Computed values

crystal  symmetry  functional  remark  energy of mixing from TiAl3 and NbAl3 in the Pm-3m structure [meV/atom]
TiNb3Al12  Im-3m  SCAN  doubtful: it includes the strain energy of another functional's geometry  -0.846